Computed values

PET-MAD-S 1.6 (machine-learned potential) predicts that ZrS2 (zirconium(IV) sulfide) (space group Pca21, no. 29) has a volume of 20.2 Å³ per atom.